formula	space group	theory	calculated bandgap [eV]
CrFeMnO₄	P4₁22, No. 91	r2SCAN+U	1.80
La₅Ru₂Zn	I4/mcm, No. 140	r²SCAN	0.00
Mg₂P₃RbZn₂	R3̄m, No. 166	HSE06	0.91
As₄GeSr₄	P4₂/nmc, No. 137	HSE06	0.66
AlCoFe	P3m1, No. 156	HSE06	0.00
Am₃BrO₄	Cmcm, No. 63	r²SCAN	0.33
Cs₂MnO₄Si	Cmc2₁, No. 36	HSE06	4.03
Ca₂NiP₂	C2/m, No. 12	HSE06	0.00
MnO₆TaZr	P4₂nm, No. 102	r2SCAN+U	1.32
BaGeMg₃N₄	Cm, No. 8	r²SCAN	2.02
NiPt5Ag2	I4/mmm	r²SCAN	0.00
Br₄Cs₂Hg	P2₁/c, No. 14	HSE06	3.66
KLiPu₂S₄	Cmcm, No. 63	HSE06	1.14
AgCl₈Na₂Sn	P1̄, No. 2	HSE06	1.61
Na3Sr2US6	C2/m	r2SCAN+rVV10	1.51
Cr₂CsF₁₁Sr₂	I4/mmm, No. 139	HSE06	5.95
MgS₂Zn	Cm, No. 8	HSE06	3.84
AgCuS₂Tl₂	Ibam, No. 72	HSE06	0.94
HfI₆Li₂	R3̄, No. 148	HSE06	3.01
Te₄W₃	R3̄, No. 148	HSE06	0.00
GaIn₂Mg₄	Cmcm, No. 63	r²SCAN	0.00
VMnAl2	F-43m	r²SCAN	0.00
CrF₆Gd	R3̄, No. 148	HSE06	5.86
BeCs₂Se₄Sn	Fddd, No. 70	r2SCAN+rVV10	2.30
Sr2H3I	P-3m1	HSE06	3.00
EuAl2As2O7	R32	HSE06	2.93
CdK₂O₄Zr	P2/m, No. 10	HSE06	3.95
C14H8Br2N2O2Re	P-1	HSE06	1.40
CoIrS₄	P2₁/c, No. 14	HSE06	0.00
F₈Rb₂Sn	C2/m, No. 12	HSE06	6.05
Fr2HgTe2	C2/m	HSE06	2.26
AtBa₂C₂	C2/c, No. 15	HSE06	0.00